At the r2SCAN+rVV10 with HSE06 band edges level, Hf(0001) on HfO2(101) (tetragonal zirconia structure) shows an electron barrier of 1.38 eV. Measurements on Hf on HfO2 find a Schottky barrier for electrons of 2.15 eV (passive film grown on the metal, in electrolyte, internal photoemission). At the r2SCAN+rVV10 level, a ZrN(100)/Cu₂HgSiSe₄(010) stack shows a shortest distance across of 2.80 Å and an interface dipole of -2.68 eV. According to r2SCAN+rVV10 with HSE06 band edges, monolayer h-BN on Ni(100) has an electron barrier of 2.192 eV and a hole barrier of 3.429 eV. According to r2SCAN+rVV10, a NiSb₂(010)/Mo₃Te₄(101̄1) stack has a work of separation of 0.69 J/m², a shortest distance across of 2.65 Å and a contact potential of -0.13 eV. At the r2SCAN+rVV10 level, a Bi₂O₂S(021)/trigonal La₂O₃(011̄1) stack shows a work of separation of 0.82 J/m², a shortest distance across of 2.27 Å and an interface dipole of 0.86 eV. At the r2SCAN+rVV10 level, the SnS monolayer/RuAl(110) interface shows a unrelaxed work of separation of 1.585 J/m², a spacing of 2.464 Å, a work function of the contact of 4.804 eV and a change of vacuum level on adding the sheet of -0.694 eV. At the dielectric-dependent PBE0 level, amorphous Ti0.7Al0.3O1.85 on InGaP2 (remark: a learned potential made the glass; this method failed its lab check) shows a calculated insulator gap of 5.290 eV. At the r2SCAN with hybrid band edges level, a film of amorphous B₀.₈Ga₀.₂O₁.₅ on GaN (remark: a learned potential made the glass) shows a hole barrier of 1.792 eV. According to r2SCAN+rVV10, the ZrSe₃ monolayer/Au(100) interface (remark: the sheet didn't stay whole) has a unrelaxed work of separation of 1.056 J/m², a spacing of 2.569 Å, a work function of the contact of 5.165 eV and a change of vacuum level on adding the sheet of -0.069 eV. According to r2SCAN with HSE06 band edges, the crystalline TaZrN₂/amorphous HfO₂ interface, interfacial oxygen 7 nm⁻² (remark: a learned potential made the glass; doubtful) has a hole barrier of 3.447 eV. According to r2SCAN, scandium substitution for nickel at the NiGe(101)/Ge(111) interface (incorporated dose: 1.79x10^14 at/cm2) (remark: another sort of site lies lower; a nearly equal site gives another shift; a lone dopant may differ; an idealized interface; this method failed its lab check) has an energy relative to the main interface site (in place of Ge, in the interior of Ge) of 2.45 eV, an energy relative to the main interface site (as an interstitial, in the interface) of -0.21 eV, an energy relative to the main interface site (in place of Ni, in the second atomic layer of NiGe) of 0.00 eV, an energy relative to the main interface site (in place of Ge, in the third atomic layer of NiGe) of -0.35 eV, an energy relative to the main interface site (in place of Ni, in the interior of NiGe) of 1.11 eV and an energy relative to the main interface site (in place of Ge, in the interior of NiGe) of 0.57 eV. According to HSE06+SOC, In0.9375Ga0.0625As/In0.6875Al0.125Ga0.1875As0.8125Sb0.1875 on GaSb(001) has an electron barrier from the first layer into the second of 0.209 eV, a hole barrier from the first layer into the second of -0.115 eV, a calculated first layer's gap of 0.241 eV and a calculated second layer's gap of 0.335 eV. At the r2SCAN+rVV10 level, Ti₂N(111) covered by Pd(001) (remark: this method failed its lab check) shows a work of separation of 4.06 J/m², a work of adhesion (at most twice the metal's surface energy) of 4.06 J/m² and a contact angle of 20 degrees. At the r2SCAN with HSE06 band edges level, Ni2In on AlGaAs2(110) (remark: this method failed its lab check) shows an electron barrier of 1.05 eV and a hole barrier of 0.69 eV. At the r2SCAN level, Ni5Ga3 on c-BN(110) shows an interface energy of 3.61 J/m². According to r2SCAN+rVV10 with HSE06 band edges, NiFe₂O₄(100) [spinel (110)] on GaAs(110) has a valence offset (film less substrate) of -1.51 eV and a conduction offset (film less substrate) of -0.31 eV. At the r2SCAN with HSE06 band edges level, the HfLu/amorphous Al₂O₃ interface (remark: a learned potential made the glass; doubtful) shows a hole barrier of 4.885 eV. At the HSE06+SOC level, the Si₀.₉₃₇₅Ge₀.₀₃₁₂₅Sn₀.₀₃₁₂₅/Si₀.₇₅Ge₀.₂₅ heterojunction, strained to Ge (001) shows an electron barrier from the first layer into the second of 0.096 eV, a hole barrier from the first layer into the second of -0.070 eV, a calculated first layer's gap of 0.511 eV and a calculated second layer's gap of 0.537 eV. According to r2SCAN+rVV10, P4mm BaTiO3(100) on F-43m YNiBi(100) has a work of separation of 1.56 J/m², a shortest distance across of 1.79 Å and an interface dipole of 0.05 eV. According to r2SCAN+rVV10 with HSE06 band edges, TiO2-terminated SrTiO₃(001) covered by Cu(001) has an electron barrier of 0.24 eV. At the r2SCAN+rVV10 level, a PbTi₃O₇(100)/ScPdSb(110) stack shows a work of separation of 1.32 J/m², a shortest distance across of 1.95 Å and an interface dipole of -0.82 eV. According to r2SCAN with HSE06 band edges, the crystalline Ti₃Mo/amorphous HfO₂ interface, interfacial oxygen 4.5 nm⁻² (remark: a learned potential made the glass; doubtful) has a hole barrier of 4.231 eV. At the r2SCAN+rVV10 level, Ir(111) on GeO2(100) (rutile structure) (remark: this method failed a lab check: a work of adhesion's change between two substrates) shows a work of separation of 0.95 J/m², a work of adhesion (at most twice the metal's surface energy) of 0.95 J/m² and a contact angle of 132 degrees. At the r2SCAN+rVV10 level, a TiN(100)/Sb₂Te₃(0001) stack shows a shortest distance across of 3.06 Å and an interface dipole of -1.31 eV.